According to HSE06 hybrid DFT, CdPt3 in R-3m, rhombohedral has a N(E) within ~0.4 eV of E_F of 0.682 states/eV per atom.

According to GGA-PBEsol, Li2PbS3 in Imm2 (remark: doubtful) has a static k value of 10.